First-principles data

| Crystal | Functional | Remark | Result |
|---|---|---|---|
| cyclo[CH2CH2CH2CHCHCH] adsorbate on the Si/Ti-terminated (131) surface of C54-phase TiSi2 (axis setting a < b < c) | rev-vdW-DF2 | - | shortest bond from adsorbate C to surface Ti 2.56 Å; shortest bond from adsorbate C to surface Si 2.00 Å; longest C-C bond length within the adsorbate 1.54 Å |
| CH2CH adsorbed on the Si/Ti-terminated Ti5Si3(0001) surface | rev-vdW-DF2 | the program warned about an electronic state; some starts fell apart, so it may be short-lived | shortest bond from adsorbate C to surface Ti 2.08 Å; shortest bond from adsorbate C to surface Si 2.25 Å; shortest bond from adsorbate H to surface Ti 2.00 Å; longest C-H bond length within the adsorbate 1.16 Å; C-C bond length within the adsorbate 1.46 Å |